| crystal | space group | case | method | remark | result |
|---|---|---|---|---|---|
| amorphous Ga-Zn mixed oxide with a molar Ga-to-Zn ratio of 1:5 | - | O atom (bonded to 1 Ga and 3 Zn; 2.80 Å from the defect) at interstitial H (charge -1; as a hydroxyl; nearest metals Zn at 2.3 Å, Zn at 2.4 Å, Ga at 2.5 Å, Zn at 2.5 Å and Zn at 2.6 Å) | r2SCAN | not checked against measurements; a learned potential made the glass; it may ionize in a larger cell; metals trap two of the electrons, and in HSE06 such forms are almost never as stable as charge +1; includes a lasting rearrangement of the glass; without the cell's charged background, about 0.2 eV higher per unit of positive charge; with the core hole its sign may differ | initial-state O 1s binding-energy shift (relative to its element's mean in the defect-free film) 0.66 eV; initial-state O 1s binding-energy shift (relative to the same atom without the defect) 0.11 eV |
| amorphous Ga-Zn mixed oxide with a molar Ga-to-Zn ratio of 5:1 | - | Ga atom (bonded to 4 O; 3.87 Å from the defect) (the higher in coupling of 2 such) at an O vacancy holding one H (charge -1; as H on metal; the missing O was bonded to 3 Ga; nearest metals Ga at 1.6 Å, Ga at 1.8 Å, Ga at 2.1 Å, Ga at 3.4 Å and Ga at 3.4 Å) | HSE06 on r2SCAN geometries | such values missed their lab check; a learned potential made the glass; metals trap two of the electrons, and in HSE06 such forms are almost never as stable as charge +1 | quadrupole coupling C_Q of ⁷¹Ga 13.6 MHz |
| bare Ru(0001) | - | band of the scissor of NH2 bonded to N and Ru (one mode per cell) at the reacting site after the step N2H4 → NHNH2* + H* (N2H4 dissociates at a bond to H), 1.0 nm² cell | rev-vdW-DF2 | such values missed their lab check in r2SCAN+rVV10; the product may have lower forms | harmonic wavenumber 1542 cm-1 |
| freestanding Hf0.5Zr0.5O2 membrane with (011) faces and 8 cation layers, derived from the polar oIII polymorph (Pca2_1) | - | polar axis c, Hf and Zr in alternate planes, with 2 × (F⁻ added on the positive face and O replaced by F on the negative face) per 37 Å² cell, faces named by its polarization as cut | PBEsol on r2SCAN+rVV10 geometries | not checked against measurements; the film left that phase as it relaxed, and what it became depends on the search | excess energy per surface area (mean of both faces, relative to the crystal and free HF and H2O at 0 K) 0.623 J/m²; energy relative to the bulk monoclinic (P21/c) phase and free HF and H2O at 0 K 237.3 meV per cation; vacuum level at the polarization's positive face minus that at its negative face 0.00 eV |
| amorphous SiO2 with a surface OH density of 4.1 nm⁻² | - | band of the antisymmetric Si-O stretch of O bonded to two Si (mixed with the Si-O stretch of OH bonded to Si; the lower in wavenumber of 2 such; one mode per cell) at the reacting site after the step O-H* + O-SiMe2(NMe2)* → (O)2SiMe2* + HNMe2 (earlier: SiMe2(NMe2)2 binds at O-H and loses NMe2 as HNMe2), in-plane cell area of 1.5 nm² | rev-vdW-DF2 | not checked against measurements; one small patch, and a learned potential made the glass; the product may have lower forms | infrared intensity (per cell, field normal to the surface) 4.6 km/mol |
| HfCl4 on clean monoclinic HfO2(-111) | - | coverage 0.76 × 10¹⁴ cm⁻², molecular state | ωB97M-V//r2SCAN+rVV10 | not checked against measurements; partly dissociated, with a bond stretched by over 18% | adsorption energy (negative if bound) -3.75 eV |
| monoclinic zirconium oxide | P2_1/c, No. 14 | B_O center, substitutional on Wyckoff letter e (multiplicity 4), CN(Zr) = 3, CN(O) = 1, overall mean neighbour distance 2.21 Å | DD-RSH-CAM | - | transition level above valence band (+3/+1) 4.36 eV; transition level below conduction band (+3/+1) 1.93 eV; transition level above valence band (+1/-1) 5.23 eV; transition level below conduction band (+1/-1) 1.06 eV; transition level above valence band (-1/-3) 5.41 eV; transition level below conduction band (-1/-3) 0.88 eV |
| Al on B's site in free-standing monolayer h-BN | - | - | r2SCAN+rVV10 | depends on the cell's size; not checked against measurements | formation energy when neutral (from fcc Al and α-B) 2.61 eV |
| gas-phase dissociative ionization e⁻ + Mo(OMe) → Mo⁺ + OCH3 + 2 e⁻ | - | - | ωB97M-V//ωB97X-D3(BJ) | not checked against measurements | thermochemical threshold energy at 0 K 9.93 eV |
| the gas-phase dissociative electron attachment e⁻ + C2HF3 → CF2⁻ + CHF | - | parent molecule: trifluoroethylene | B2GP-PLYP-D3(BJ)//ωB97X-D3(BJ) | not checked against measurements | thermochemical threshold energy at 0 K 4.47 eV |
| dissociative electron capture by SnCl(NH2) in the gas phase giving SnCl + NH2⁻ | - | - | ωB97M-V//ωB97X-D3(BJ) | not checked against measurements | thermochemical threshold energy at 0 K 2.58 eV |
| amorphous indium gallium zinc oxide with an atomic ratio of In:Ga:Zn = 1:1:2 | - | Zn atom (bonded to 4 O at 1.89 to 2.01 Å), defect-free, melt-quenched sample 6 | r2SCAN | such values missed their lab check; a learned potential made the glass | quadrupole coupling C_Q of ⁶⁷Zn -20.7 MHz; field-gradient asymmetry η 0.06 |
| In2O3 in the amorphous state | - | O atom (bonded to 4 In; 2.87 Å from the defect) at interstitial H (charge -1; as H on metal; nearest metals In at 1.8 Å, In at 2.0 Å, In at 2.8 Å, In at 3.2 Å and In at 3.3 Å) | LAK on r2SCAN geometries | such values missed their lab check; a learned potential made the glass; usually not the lowest form at this charge | quadrupole coupling C_Q of ¹⁷O -1.84 MHz |
| Ti(NH2)Br3* → TiBr3* + NH2* on N/Ti-terminated TiN(100) | - | - | harmonic transition-state theory on r2SCAN+rVV10//rev-vdW-DF2 | the same calculation in rev-vdW-DF2 missed its lab check on barriers | log10 of the forward rate constant in s⁻¹ (200 °C) -4.4; log10 of the forward rate constant in s⁻¹ (300 °C) -1.2; log10 of the forward rate constant in s⁻¹ (400 °C) 1.0; log10 of the backward rate constant in s⁻¹ (300 °C, per site at unit coverages) 10.6 |
| reaction CoO(iPr-amd)* → CoO* + iPr-amd* on Co(0001) | - | iPr-amd: N,N'-diisopropylacetamidinate | r2SCAN+rVV10//rev-vdW-DF2 | this method puts whole depositions too far uphill | reaction energy (each species adsorbed separately) 0.65 eV |
| HfO2:(Ta,N) in the polar Pca2₁ phase, 6.25% cation-site Ta and 3.12% anion-site N | - | zero stress, one Hf30Ta2O62N2 special quasirandom structure (SQS) | r2SCAN+rVV10 | - | mean Born effective charge of Ta 6.10 e; mean Born effective charge of Hf 5.22 e; mean Born effective charge of O -2.62 e; mean Born effective charge of N -3.21 e |
| Cu2O(100) with 5.6 bridging OH per nm² (a model of copper's native oxide) | - | tetrakis(dimethylamido)hafnium adsorbed on a full inhibitor layer of 3-hexyne (bound by hexyne + H* → C6H11*; 2.8 per nm²), 1.43 nm² cell, gas at 10 Pa | transition-state theory on rev-vdW-DF2//r2SCAN+rVV10 | not checked against measurements; with estimated vibrations | log10 of the equilibrium fractional coverage by the intact molecule, ignoring reactions (250 °C) -11.4 |
| fcc Cu Σ3(112)[1-10] symmetric tilt GB with Ta solute | - | solute in place of Cu, solute density per area 3.19 nm⁻² | LAK + Landauer transport | the same calculation in r2SCAN missed its lab check on pure metals' clean boundaries; may not be converged | specific resistance added to the clean boundary's 0.753 fΩ m²; specific resistance 0.863 fΩ m²; mean electron reflection probability 49.3 %; Landauer conductance per area 0.5713 ×10¹⁵ S/m² |
| antiparallel bilayer of PtSe2 on HfSe2 in AbC CbA stacking | - | stacking listed bottom to top, anions in uppercase, layers strained to a common in-plane lattice constant | optB86b-vdW | not checked against measurements; sensitive to the choice of valence shells | energy relative to AbC AcB stacking 88.42 meV per unit cell; interlayer spacing between the facing atomic planes 3.647 Å |
| the reaction W(CH3)F5* + H* → WF5* + CH4* on W(110) | - | - | rev-vdW-DF2 | this method missed its lab check; only an estimate, as no saddle converged | activation barrier from the separately adsorbed reactants 0.06 eV |
| aq. H2O2 oxidation of Ga(OH)2(H2O)-AsH2 (Ga-As bond, GaAs cluster model) | - | explicit solvation by 4 extra waters, 1 molar etchant, oxidation in more than one elementary step | PBE0-D3(BJ)/SMD//B3LYP-D4 | this method missed its lab check; the change with temperature is unreliable; the metal has fewer neighbors than in many solids, so may react far more easily than its film; the metal may hold too few waters; ωB97M-V's barriers on metals are below measured ones | log10 of the Eyring rate per bond in s⁻¹ (80 °C, 1 mol/L of etchant) -0.4 |
| neutral Cl atom interacting with a neutral Ru atom in vacuum | - | lowest-energy electronic solution found, vs. two non-interacting atoms | scalar-relativistic PBE0 | not checked against measurements | interaction energy (0.6 Å apart) 778.6 eV; interaction energy (0.7 Å apart) 472.7 eV; interaction energy (0.8 Å apart) 289.8 eV; interaction energy (0.9 Å apart) 174.1 eV; interaction energy (1 Å apart) 105.6 eV; interaction energy (1.1 Å apart) 64.84 eV |
| the reaction CHNH* → CH* + NH* on Rh(111) | - | - | optB88-vdW//rev-vdW-DF2 | the same calculation in rev-vdW-DF2 missed its lab check | activation barrier from the adsorbed reactant 1.08 eV |
| ferroelectric t-BaTiO3(001) (P4mm) between (001)-oriented platinum plates with no voltage across them | - | 21 cation planes thick, ending in BaO, fcc Pt strained to fit the film, abrupt single-domain model | r2SCAN+rVV10 | not checked against measurements | lower principal strain of the electrode to fit the film (positive if tensile) 0.8 %; higher principal strain of the electrode to fit the film (positive if tensile) 0.8 % |
| InGaZnO4 in the amorphous state | - | O atom (neighbours Ga at 1.89 Å (which has 4 O), In at 2.12 Å (6 O), Zn at 2.17 Å (4 O), In at 2.19 Å (5 O); 2.78 Å from the defect) at an O vacancy (charge 0; the missing O was bonded to 1 In, 1 Ga and 2 Zn; nearest metals In at 1.7 Å, Zn at 1.9 Å, Zn at 2.1 Å, Ga at 2.6 Å and In at 3.3 Å) | HSE06 ΔSCF on r2SCAN geometries | not checked against measurements; a learned potential made the glass | core-level O 1s binding-energy shift (relative to its element's mean in the defect-free film) 0.61 eV |
| O⁻ + PbCl2⁺ ion-pair channel of gas-phase PbOCl2 under electron impact | - | - | B2GP-PLYP-D3(BJ)//ωB97X-D3(BJ) | not checked against measurements | thermochemical threshold energy at 0 K 9.42 eV |
| surface reaction SiICH3_ads → CH3_ads + SiI_ads on TaSi2(10-12), Si termination | - | - | harmonic transition-state theory on r2SCAN+rVV10//rev-vdW-DF2 | the same calculation in rev-vdW-DF2 missed its lab check on barriers; the surface itself rearranges | log10 of the forward rate constant in s⁻¹ (200 °C) 3.0; log10 of the forward rate constant in s⁻¹ (300 °C) 4.6; log10 of the forward rate constant in s⁻¹ (400 °C) 5.7; log10 of the backward rate constant in s⁻¹ (300 °C, per site at unit coverages) 0.2 |
| the gas-phase dissociation SeOF3 → SeOF2 + F | - | - | PBE0-D3(BJ)//ωB97X-D3(BJ) | not checked against measurements | bond dissociation energy at 0 K 0.94 eV |
| rupture of the Sn–N bond of Sn(OH)3-NHSn(OH)3 (a molecular model of the oxidised surface of tin nitride) by the HF2⁻ anion in water | - | 3 added explicit waters, c(etchant) = 1 mol/L, via initial addition of the new group to the metal | ωB97M-V/C-PCM//B3LYP-D4 | this method missed its lab check; includes the metal's uptake of water; the metal may hold too few waters; forms with a further bridge, which can be much lower, were left out | Gibbs energy of the reactant complex relative to the separated reactants (25 °C) -114.0 kJ/mol; Gibbs energy of the first transition state relative to the separated reactants (Sn-F forms and H transfer, 25 °C) -100.5 kJ/mol; Gibbs energy of the first intermediate relative to the separated reactants (with the bond whole and a new group other than water on the metal, 25 °C) -147.1 kJ/mol; Gibbs energy of the second transition state relative to the separated reactants (Sn-F forms and H transfer, 25 °C) -81.6 kJ/mol; Gibbs energy of the second intermediate relative to the separated reactants (with the bond whole and a new group other than water on the metal, 25 °C) -143.5 kJ/mol; Gibbs energy of the third transition state relative to the separated reactants (Sn-N breaks, 25 °C) -93.6 kJ/mol |
| hydroxyl-covered α-Al2O3(0001) surface bearing 15.3 bridging OH groups nm⁻² | - | reaction O-H* + O-GaMe2* → (O)2GaMe* + CH4 (later ligand exchange; following O-H* + GaMe3 → O-GaMe2* + CH4; the grafted Ga is bonded to one O and one OH of the surface), A = 1.37 nm² per surface cell | RPBE//r2SCAN+rVV10 | not checked against measurements | reaction energy (to the separated products) -0.94 eV; reaction energy (to the adsorbed products, before desorption) -0.87 eV; desorption energy of the gaseous product -0.07 eV |
| interstitial H in amorphous In-Zn oxide (In:Zn = 1:5) | - | 150-atom sample no. 5, Fermi level at the conduction band minimum, against ½H2 | HISS | a learned potential made the glass; not checked against measurements | formation energy at the most stable site (charge +1) -0.77 eV; formation energy at the most stable site (charge -1, counting only the hydride at -1) 0.24 eV |
| polar dissociation of an isolated PtCl(CO) molecule to PtCl⁻ and CO⁺ by electron impact | - | - | ωB97M-V//ωB97X-D3(BJ) | not checked against measurements; unsure, as CCSD(T) disagrees | thermochemical threshold energy at 0 K 14.62 eV |